- intermetallic YCoSn (P6̄2m, #189): DFT-r2SCAN log moment slope with log volume 1.19, hydrostatic bulk modulus 88.7 GPa